{"compound": "wurtzite GaN", "space_group": "P63mc", "system": "interstitial Mo, net spin 2 μB at charge +2 and 1 μB at charge +1", "method": "DD-r²SCAN", "remark": "such barriers missed their lab check, and real ones can be far lower", "Marcus electron-capture barrier, q = +2 [eV]": 0.03, "Marcus barrier height for hole trapping at the defect with charge +1 [eV]": 1.42}
{"compound": "OH-terminated α-cristobalite SiO2(101) bearing 4.9 single Si–OH groups per square nanometer", "system": "surface O atom (bonded to Si, and to Zr of the adsorbate; 0.4 Å below the adsorbate-free surface's top heavy atom) beside the adsorbed product of the step O-Zr(C5H5)(NMe2)2* + H2O → O-Zr(C5H5)(NMe2)(OH)* + HNMe2 (earlier: ZrCp(NMe2)3 binds at O-H and loses NMe2 as HNMe2), surface concentration Γ = 0.61 nm⁻²", "method": "PBEsol ΔSCF on r²SCAN+rVV10 geometries", "remark": "its lab check passed, but had no case like this; the product may have lower forms", "O 1s core-level binding energy (CLBE, from the surface's pre-adsorption vacuum level, aligned to one measured peak) [eV]": 536.51, "O 1s core-level shift with respect to the substrate line [eV]": -1.43}
{"compound": "HCl on unpassivated, bare Ti(0001)", "system": "coverage 0.84 per nm², reacted: split into Cl (on Ti) and H (on Ti), 1 Cl-H bond opened", "method": "r²SCAN+rVV10", "remark": "the slab's magnetism is unchecked; the slab's magnetism is probably much exaggerated", "dispersion component of the adsorption energy from the nonlocal correlation functional [eV]": -0.17}
{"compound": "H⁻ + As(OH)⁺ ion-pair channel of gas-phase AsH(OH) under electron impact", "method": "r²SCAN-D4//ωB97X-D3(BJ)", "remark": "not checked against measurements", "thermochemical reaction threshold ΔE(0 K) [eV]": 10.66}
{"compound": "fourth intermediate in the aqueous cleavage of the Si-N bond of SiF3-NHSiH3 (a cluster model of silicon nitride) by H2F3⁻", "system": "3 further explicit waters, etchant at 1 mol/L, associative path; at this point: adduct", "method": "ωB97M-V/SMD//B3LYP-D4", "Wiberg bond index of the Si–N bond to the leaving group": 0.41, "central Si atomic charge (IAO) [e]": 1.97, "IAO charge on the leaving N [e]": -0.93, "Wiberg bond order of the new Si–O bond": 0.51}
{"compound": "free-standing α-Al2O3(10-10) thin film (corundum, R-3c, 12 cation layers)", "system": "indexed in a 4.8 × 4.8 × 13.0 Å basis, double-sided NH3 adsorption, 2 per side per 62 Å² cell", "method": "r²SCAN on r²SCAN+rVV10 geometries", "remark": "not checked against measurements", "surface formation energy (mean of both faces, relative to the crystal and free NH3 at 0 K) [J m⁻²]": 1.46, "total energy minus the energies of α-phase bulk (corundum, R-3c) and isolated NH3 at 0 K [meV per cation]": 234.3, "binding energy per adsorbed NH3 relative to the pristine film (negative for favorable binding) [eV]": -1.800}
{"compound": "gas-phase dissociative electron attachment e⁻ + Si(NMe2)3(OH) → Si(NMe2)3⁻ + OH", "method": "PBE0-D3(BJ)//ωB97X-D3(BJ)", "remark": "not checked against measurements", "thermochemical reaction threshold ΔE(0 K) [eV]": 4.58}
{"compound": "the gas-phase dissociative ionization e⁻ + SbCl2Br → SbCl2 + Br⁺ + 2 e⁻", "method": "B2GP-PLYP-D3(BJ)//ωB97X-D3(BJ)", "remark": "not checked against measurements", "thermochemical reaction threshold ΔE(0 K) [eV]": 14.46}
{"compound": "gaseous AgCp⁻", "system": "doublet, anion of: (cyclopentadienyl)silver", "method": "ωB97X-D3(BJ)", "zero-point vibrational energy [eV]": 2.205}
{"compound": "a-HfO2 (6.7 OH/nm²)", "system": "reaction C3H9OSi* + H* → C3H10OSi at a full inhibitor layer of chlorotrimethylsilane (bound by SiMe3Cl + H* → SiC3H9* + HCl; 2.5 per nm²), slab cell with a surface area of 1.19 nm²", "method": "transition-state theory on optB88-vdW//r²SCAN+rVV10", "remark": "r2SCAN+rVV10 missed its lab check on layers' densities and losses; one patch of a glass that a learned potential made", "forward Arrhenius activation energy at 250 °C [eV]": 0.65, "base-10 logarithm of the forward rate constant in s⁻¹ at 250 °C": 6.1, "Arrhenius activation energy for desorption of the gaseous product at 250 °C [eV]": 1.44, "log10 of the rate coefficient for desorption of the gaseous product in s⁻¹ at 250 °C": 4.5}
{"compound": "reaction Ru(EtCp)2* → Ru(cyclo[C(CH2CH3)CCHCHCH])(EtCp)* + H* on Ru(10-15)", "method": "optB88-vdW//rev-vdW-DF2", "remark": "this method puts whole depositions too far uphill", "ΔE_rxn (species adsorbed separately) [eV]": -2.32}
{"compound": "clean W(100)", "system": "one impact of a neutral 15 eV He atom, incident along the normal, on a line that passes 1.65 Å from W at the top and 1.80 Å from W at the top, slab at 0 K, at the moment of the greatest force on the projectile", "method": "r²SCAN+rVV10 on r²SCAN geometries", "remark": "not checked against measurements; one trajectory, not a mean", "potential energy referenced to the undisturbed surface and a distant projectile [eV]": 14.06}
{"compound": "polar orthorhombic (Pca21) HfO2 with Sc on 12.5% of the cation sites and compensating vacancies on 3.12% of the O sites", "system": "biaxially strained (+2%) (111) film, one Hf28Sc4O62 special quasi-random supercell, monodomain state, direction 1 the long axis and direction 3 the polar axis, with P measured from fluorite", "method": "r²SCAN+rVV10", "clamped-ion piezoelectric constant e33 [C m⁻²]": 0.54, "e33^int [C m⁻²]": -0.95, "frozen-ion elastic constant C33 [GPa]": 425}
{"compound": "gaseous SH(NEtMe)⁻", "system": "doublet, in loosely held pieces, anion of: (ethylmethylamido)hydridosulfur", "method": "ωB97X-D3(BJ)", "shortest S–H interatomic distance [Å]": 1.345, "S–N interatomic distance [Å]": 4.159}
{"compound": "amorphous In-Ga-Zn-O (In:Ga:Zn = 3:2:1)", "system": "H atom (neighbours Ga at 1.84 Å (which has 4 O), In at 2.01 Å (5 O); nearest O at 2.39 and 2.40 Å) at interstitial H (charge 0; as H on metal; nearest metals Ga at 1.8 Å, In at 2.0 Å, Zn at 2.4 Å, In at 2.5 Å and Ga at 2.8 Å)", "method": "HSE06 on r²SCAN geometries", "remark": "a learned potential made the glass; the structure isn't a minimum in HSE06; this form is never the stable one in HSE06", "¹H isotropic hyperfine coupling constant [MHz]": 430, "principal hyperfine parameter A_ii of ¹H (smallest in magnitude) [MHz]": 429, "A_mid(¹H) (hyperfine principal value of intermediate magnitude) [MHz]": 429, "principal hyperfine parameter A_ii of ¹H (largest in magnitude) [MHz]": 433}
{"compound": "(2×2) phase of fcc-site O on Ir(111) at 1/4 ML coverage", "system": "Al atom (in C4H10AlO; bonded to O and C, and to O and Ir of the surface) of reacted AlMe2(OiPr) (split into C4H10AlO (on Ir and O) and CH3 (on O)), surface concentration Γ = 0.98 nm⁻²", "method": "RPBE ΔSCF on r²SCAN+rVV10 geometries", "remark": "its lab check passed, but had no case like this; its calibration, in a metal, may not carry over; other products may be lower", "Al 2p3/2 binding energy (referenced to the Fermi level, calibrated to one measured line) [eV]": 72.54}
{"compound": "zinc-blende GaAs", "space_group": "F-43m", "system": "As on Ga's site, net spin 1 μB at charge +1 and 0 μB at charge 0", "method": "HISS", "remark": "this level is far from its measurements; such barriers missed their lab check, and real ones can be far lower", "electron capture barrier E_b (classical, CCD, initial charge state q = +1) [eV]": 0.54, "Marcus electron-capture barrier, q = +1 [eV]": 0.55, "classical barrier to hole trapping by the defect in charge state 0, from configuration-coordinate curves [eV]": 2.26, "Marcus barrier height for hole trapping at the defect with charge 0 [eV]": 1.63}
{"compound": "metallic rhodium (Rh)", "space_group": "Fm-3m", "system": "cleavage along a (111) plane decorated with N interstitials, 4.0 N atoms/nm² (1 per 4 primitive surface cells), charge-neutral supercell, cleaved between atomic layers 2.19 Å apart, N on the relaxed cleavage surface", "method": "r2SCAN", "partial charge on nitrogen from Bader analysis [e]": -0.69, "shortest N-Rh interatomic distance [Å]": 1.894, "height of nitrogen relative to the outermost substrate atom [Å]": 1.03}
{"compound": "one Ir atom on free-standing monolayer 1H-TaS2 with one Ta vacancy", "method": "RPBE on rev-vdW-DF2 geometries", "remark": "not checked against measurements; leaving the opening costs more", "through-sheet diffusion barrier from the deepest site [eV]": 4.40}
{"compound": "gaseous HfF4(NMe3)", "system": "name: tetrafluoro(trimethylamine)hafnium", "method": "B2GP-PLYP-D3(BJ)//ωB97X-D3(BJ)", "remark": "not checked against measurements; the ion is at best metastable; a dipole-bound anion wouldn't show in this basis", "EA_adiab [eV]": -0.42}
{"compound": "gas-phase reaction e + SiH3OO → SiH3O⁺ + O + 2e with rearrangement of the fragment ion", "system": "parent molecule: silylperoxyl radical", "method": "CCSD(T)//ωB97X-D3(BJ)", "remark": "not checked against measurements", "thermochemical reaction threshold ΔE(0 K) [eV]": 8.74}
{"compound": "cation–anion codoped Pca2₁ ZrO2 (Ga on 3.12% of cation sites, F on 1.56% of anion sites)", "system": "zero external stress, random alloy modelled by one Zr31GaO63F SQS", "method": "r²SCAN+rVV10", "volume/cation [Å3]": 33.86, "mean polar displacement of the anions from their fluorite sites [Å]": 0.272}
{"compound": "NHNH adsorbate on Mo(111)", "method": "rev-vdW-DF2", "ΔZPVE on adsorption [eV]": 0.06, "net Bader charge of the adsorbate [e]": -0.85, "ΔWF on adsorption, 1.2 nm² per adsorbate [eV]": -0.30, "upper end of the adsorbate's harmonic vibrational spectrum [cm⁻¹]": 3297}
{"compound": "freestanding Hf0.5Zr0.5O2 membrane with (110) faces and 8 cation layers, derived from the polar oIII polymorph (Pca2_1)", "system": "polar axis along c, alternating Hf and Zr planes, 1 NH3 adsorbed per 37 Å² surface cell on each side", "method": "r²SCAN+rVV10", "remark": "not checked against measurements", "average bond distance in metal layer 1 counting inward from the surface (mean of top and bottom) [Å]": 2.092, "average bond distance in metal layer 2 counting inward from the surface (mean of top and bottom) [Å]": 2.133, "average bond distance in metal layer 3 counting inward from the surface (mean of top and bottom) [Å]": 2.135, "average bond distance in metal layer 4 counting inward from the surface (mean of top and bottom) [Å]": 2.138}
{"compound": "gaseous MnCl(CO)2⁻", "system": "quartet, anion of: dicarbonylchloromanganese", "method": "r²SCAN-D4//ωB97X-D3(BJ)", "remark": "the doublet is spin-contaminated, so the true gap may differ much; a ground state's spin is unsure", "electronic energy of the doublet relative to the quartet [eV]": -0.12}
{"compound": "polar orthorhombic (Pca21) HfO2 with In on 12.5% of the cation sites and Nb on 12.5% of the cation sites", "system": "stress-free, one quasi-random Hf24In4Nb4O64 cell, uniform polarization reversal with the polar and spacer layers swapping roles", "method": "r²SCAN+rVV10", "remark": "this method missed its lab check; real films switch at far lower fields", "homogeneous-switching coercive field from the path's steepest slope, forward [MV/cm]": 12.1, "intrinsic switching field from the maximum slope of the energy path, backward [MV/cm]": 12.5}
{"compound": "the transition state of the gas-phase abstraction Al(CH3)2Cl + CH3 → Al(CH2)(CH3)Cl + CH4", "system": "doublet path", "method": "ωB97X-D3(BJ)", "abs(ν_imag) [cm⁻¹]": 1705, "sum of Hirshfeld atomic charges Σq over the fragment from reactant 1 [e]": -0.01, "total spin population on the atoms of the first reactant": 0.47}
{"compound": "perovskite SrTiO3 supercell of 8 formula units with 1 Sr replaced by La and another 1 by Li", "system": "lowest arrangement found, stress-free, space group Amm2, pseudocubic axes a ≤ b ≤ c", "method": "r²SCAN+rVV10", "remark": "not checked against measurements; the cell is polar, so this may be a frozen ferroelectric's response; omits the quantum motion that keeps real SrTiO3 non-polar; includes local shifts around the defects", "ionic polarization P_ion (nominal charges) [μC/cm²]": 22.7}
{"compound": "amorphous In-Ga-Zn-O (In:Ga:Zn = 1:3:6)", "system": "Zn atom (bonded to 4 O; 3.78 Å from the defect) at an O vacancy (charge +2; the missing O was bonded to 2 Ga and 2 Zn; nearest metals Zn at 2.4 Å, Ga at 2.4 Å, Zn at 2.5 Å, Ga at 3.0 Å and Zn at 3.1 Å)", "method": "r2SCAN", "remark": "not checked against measurements; a learned potential made the glass; without the cell's charged background, about 0.2 eV higher per unit of positive charge; with the core hole its sign may differ", "initial-state Zn 1s binding energy relative to the average for zinc in the defect-free film [eV]": -0.20, "defect-induced initial-state shift in the Zn 1s binding energy of the same atom [eV]": -0.13}
{"compound": "Ru1 Ti1", "space_group": "Pm-3m", "system": "Co dissolved, element-rich limits at μ_i = μ_i(pure element) or where a vacancy formation energy reaches zero, other compounds neglected", "method": "RPBE on r²SCAN geometries", "remark": "the same calculation in r2SCAN missed its lab check; this route is in doubt", "Ru-rich equilibrium activation enthalpy of diffusion via V_Ru, with its most stable site as the zero of energy [eV]": 6.63, "activation energy for Ti-vacancy-mediated diffusion at equilibrium under Ru-rich conditions, referenced to the most stable site [eV]": 4.58, "activation energy for Ru-vacancy-mediated diffusion at equilibrium under Ti-rich conditions, referenced to the most stable site [eV]": 4.82, "Ti-rich equilibrium activation enthalpy of diffusion via V_Ti, with its most stable site as the zero of energy [eV]": 8.70}
{"compound": "the reaction AlH(iPr-amd)* → Al(iPr-amd)* + H* on Al/Co-terminated CoAl(110)", "system": "iPr-amd: N,N'-diisopropylacetamidinate", "method": "harmonic transition-state theory on optB88-vdW//rev-vdW-DF2", "remark": "the same calculation in rev-vdW-DF2 missed its lab check on barriers; the program warned about an electronic state", "log10 of the forward rate coefficient in s⁻¹ at 200 °C": 13.0, "log10 of the forward rate coefficient in s⁻¹ at 300 °C": 13.1, "log10 of the forward rate coefficient in s⁻¹ at 400 °C": 13.1, "log10 of the reverse rate constant in s⁻¹ at 300 °C, per site at unit coverages": 12.5}
{"compound": "surface-bound CO2 on aluminum-terminated Al3Ti(110)", "method": "RPBE//rev-vdW-DF2", "remark": "the same calculation in rev-vdW-DF2 missed its lab check", "ΔE_ads (negative for stable adsorption) [eV]": 0.00, "E_form (ref. H2O(g), CH4(g), H2(g)) [eV]": 2.02}